DFT results

According to r2SCAN meta-GGA, CDy2N2O2 (P-3m1) has an elastic constant (C11) of 200 GPa, an elastic constant (C12) of 98.0 GPa, an elastic constant (C13) of 92.4 GPa, an elastic constant (C33) of 254 GPa, an elastic constant (C44) of 9.0 GPa and an elastic constant (C14) of -3.4 GPa.
According to r2SCAN meta-GGA, As2PSe3Y6 (C2/m) has an elastic constant (C46) of -9.3 GPa.